DFT results

According to DFT-r2SCAN, Sc$_{4}$MgIr$_{2}$Zn intermetallic (R$\bar{3}$m, #166) has a reflectivity for light of wavelength 450 nm of 38 %, a reflectivity for light of wavelength 550 nm of 37 %, a reflectivity for light of wavelength 633 nm of 41 % and a reflectivity for light of wavelength 650 nm of 41 %.